First-principles data

Calculations on gaseous PH2(hmds) (name: (bis(trimethylsilyl)amino)phosphine) with PBE0-D3(BJ)//ωB97X-D3(BJ) (remark: not checked against measurements) yield a vertical IP of 8.47 eV and an adiabatic ionization energy (AIE) of 7.33 eV.

With HSE06 on r2SCAN geometries, we obtain for an O atom (bonded to 1 In and 2 Ga; 3.61 Å from the defect) at interstitial H (charge +1; as a hydroxyl; nearest metals Zn at 2.2 Å, Zn at 2.4 Å, In at 2.6 Å, Zn at 2.6 Å and Ga at 2.9 Å) in amorphous oxide with a metal composition of In:Ga:Zn = 1:3:2 (remark: such values missed their lab check; a learned potential made the glass) a ¹⁷O quadrupolar coupling constant C_Q of 5.97 MHz.